Simulation summary

Al3Sc (Pm-3m), freestanding 3.03-nm-thick (110)-oriented thin film, 21 atomic layers, symmetric Al termination by PBEsol on rescaled r2SCAN geometries (remark: this method missed its lab check on elements' work functions) -> work function Φ 4.08 eV
bare Cu(110) surface, inhibitor layer of butanethiol (bound by BuSH → C4H9S* + ½ H2), 1.08 nm² surface unit cell, packing density 0.9 molecules/nm² by r2SCAN+rVV10 -> Φ 4.06 eV
RuAl (Pm-3m), free-standing 1.04 nm thick (100) film, 7 atomic layers, both faces Al-terminated, with 5.6 N atoms/nm² adsorbed in an ordered layer on the top face by PBEsol on rescaled r2SCAN geometries (remark: this method missed its lab check on elements' work functions) -> electron work function W, mean of the top and bottom sides 3.61 eV
an adlayer of Me-amd on Ru(10-15), 1.69 nm² cell, Me-amd: N,N'-dimethylacetamidinate by rev-vdW-DF2 -> work function at an adsorbate density of 2.4 nm⁻² 2.95 eV, average QTAIM (Bader) charge per adsorbate at 2.4 nm⁻² -0.43 e, work function at an adsorbate density of 3.0 nm⁻² 2.63 eV, average QTAIM (Bader) charge per adsorbate at 3.0 nm⁻² -0.46 e, work function at an adsorbate density of 3.5 nm⁻² 2.54 eV, average QTAIM (Bader) charge per adsorbate at 3.5 nm⁻² -0.48 e
MoP (P-6m2), isolated [10-10] nanowire with a diameter of 1.2 nm, made, wire stoichiometry Mo22P22, 44 atoms in the 1D unit cell by RPBE on rescaled r2SCAN geometries (remark: this method missed its lab check on elements' work functions) -> work function Φ 4.24 eV
Ir (Fm-3m), freestanding 0.19-nm-thick (100)-oriented thin film, 1 monolayer by DFT (r2SCAN) (remark: this method missed its lab check on elements' work functions; the relaxation wasn't fully converged; magnetic here, unlike the bulk, perhaps spuriously) -> work function Φ 5.71 eV
Cr single atom on defective free-standing 1H-TaS2 monolayer with one missing Ta atom, adatom at its adsorption site, supercell with 47 sheet atoms by rev-vdW-DF2 -> work function on the adatom side of the sheet 6.10 eV
clean Mo(100) surface after uptake of 2.5 F atoms/nm², 0.79 nm² surface cell by r2SCAN+rVV10 (remark: a rebuilt layer, which a real surface needn't reach; r2SCAN+rVV10's magnetism here may be an artefact; this method missed its lab check on level shifts) -> Φ 4.39 eV, ΔWF vs. unmodified surface 0.24 eV
an adlayer of CH3C on Al/Rh-terminated RhAl(110), 1.01 nm² cell by rev-vdW-DF2 -> work function at an adsorbate density of 1.0 nm⁻² 4.57 eV, average QTAIM (Bader) charge per adsorbate at 1.0 nm⁻² -0.37 e, work function at an adsorbate density of 2.0 nm⁻² 4.13 eV, average QTAIM (Bader) charge per adsorbate at 2.0 nm⁻² -0.39 e, work function at an adsorbate density of 4.0 nm⁻² 4.24 eV, average QTAIM (Bader) charge per adsorbate at 4.0 nm⁻² -1.05 e
pseudomorphic tantalum on rhenium (0001), 1-monolayer film by r2SCAN+rVV10 -> Φ 5.25 eV, minimum interatomic distance between the first monolayer and substrate Re 2.73 Å, q_Bader per atom (first layer) 0.26 e, magnitude of the Hirshfeld spin moment per top-layer atom 0.00 μB, d-band centre of the outermost atomic layer, referenced to the Fermi energy 0.92 eV
bare W(110) surface, full inhibitor layer of butyltrihydroxysilane (bound by Si(nBu)(OH)3 → SiC4H11O3* + ½ H2), 1.48 nm² surface unit cell, packing density 5.4 molecules/nm² by r2SCAN+rVV10 (remark: its electronic state is in doubt; some protons have moved) -> Φ 2.56 eV
NiSi2 (Fm-3m), isolated [110] nanowire with a diameter of 1.66 nm, made, wire stoichiometry Ni21Si42, 63 atoms in the 1D unit cell by DFT (r2SCAN) (remark: this method missed its lab check on elements' work functions) -> work function Φ 4.77 eV